compound, symmetry, system, theory, result
ScPt8, I4/mmm, -, rev-vdW-DF2, DOS near EF (about ±0.2 eV) 0.953 states/eV per atom
tetragonal PdInAgCu intermetallic, "P4mm, #99", constrained to the PdAuAgCu lattice, HSE06, DOS near EF (about ±0.2 eV) 0.283 states/eV per atom
trigonal RuAl5 intermetallic, "P-3m1, #164", -, WC, DOS near EF (about ±0.2 eV) 0.461 states/eV per atom
orthorhombic Cd2PtAg intermetallic, "Pmmm, #47", -, r2SCAN, DOS near EF (about ±0.2 eV) 0.308 states/eV per atom; Fermi velocity averaged over the Fermi surface 10.24 10⁵ m/s; polycrystalline shear modulus in the Voigt-Reuss-Hill approximation 31.24 GPa; Young's modulus (Voigt–Reuss–Hill average) 85.86 GPa; Poisson's ratio (Hill) 0.374; longitudinal acoustic velocity (polycrystalline average) 3.557 km/s
tetragonal Y2PtAg intermetallic, "P4/mmm, #123", -, TM, DOS near EF (about ±0.2 eV) 0.684 states/eV per atom; Fermi velocity averaged over the Fermi surface 5.629 10⁵ m/s
orthorhombic Y2Ir2Cu intermetallic, "Immm, #71", -, LDA, DOS near EF (about ±0.2 eV) 0.602 states/eV per atom
CoPdNi4, P3m1, +2.4% uniaxial strain along [11-20], PBEsol, DOS near EF (about ±0.2 eV) 1.427 states/eV per atom; spin polarisation of the electronic states near the Fermi level -74.81 %; largest local magnetic moment (spin contribution) 1.767 Bohr magnetons; strain energy Es 5.171 meV atom⁻¹; applied uniaxial stress (σ > 0 for tension) 5.685 GPa
hexagonal hafnium indium nitride Hf2InN, "P63/mmc, #194", under biaxial strain of +2% in the (11-20) plane, MS-B86bl, DOS near EF (about ±0.2 eV) 0.358 states/eV per atom; strain energy Es 11.52 meV atom⁻¹; mean in-plane normal stress in the tension-positive convention 5.773 GPa
rhombohedral ZrTiBSe, "R3m, #160", -, LDA (VWN), DOS near EF (about ±0.2 eV) 0.504 states/eV per atom; Fermi velocity averaged over the Fermi surface 3.538 10⁵ m/s
orthorhombic Sc4As3S, "Cmmm, #65", under biaxial strain of +2% in the (001) plane, HSE06, DOS near EF (about ±0.2 eV) 0.212 states/eV per atom; strain energy Es 9.527 meV atom⁻¹; mean in-plane normal stress in the tension-positive convention 3.748 GPa
orthorhombic Ta5Cu intermetallic, "Cmmm, #65", -, HSE06, DOS near EF (about ±0.2 eV) 0.882 states/eV per atom
1T-TaSe2, -, -, r2SCAN+rVV10, DOS near EF (about ±0.2 eV) 0.517 states/eV per atom; Fermi velocity averaged over the Fermi surface 5.238 10⁵ m/s
Y2PBi, P4/nmm, -, HSE06, DOS near EF (about ±0.2 eV) 0.137 states/eV per atom
rhombohedral Ni4Ag intermetallic, "R-3m, #166", -, WC, DOS near EF (about ±0.2 eV) 1.476 states/eV per atom; spin polarisation of the electronic states near the Fermi level -75.79 %; largest local magnetic moment (spin contribution) 0.664 Bohr magnetons
tetragonal RhCu2Ga intermetallic, "P4/mmm, #123", "ε_[110] = +3%, uniaxial", LDA, DOS near EF (about ±0.2 eV) 0.243 states/eV per atom; Fermi velocity averaged over the Fermi surface 6.358 10⁵ m/s; strain energy Es 8.093 meV atom⁻¹; applied uniaxial stress (σ > 0 for tension) 6.631 GPa
monoclinic Zr4CO, "P2/m, #10", -, WC, DOS near EF (about ±0.2 eV) 0.975 states/eV per atom